We ran LAK on r²SCAN geometries on an O atom (bonded to 3 In at 2.12 to 2.38 Å) in amorphous InGaZnO4 of low density (4.75 g/cm³) (defect-free, quenched sample 3) (remark: such values missed their lab check; a learned potential made the glass) and found that its ¹⁷O QCC (C_Q) is 5.13 MHz.